Computed values

With PET-MAD (a learned potential that was trained on r2SCAN), at its own relaxed structure and not DFT's, we obtain for fluorite-type SrCl2 (Fm-3m) a formation energy per atom of -2.87 eV/atom. Experimentally, it has a formation enthalpy of -828.9 kJ/mol (cubic, 298 K).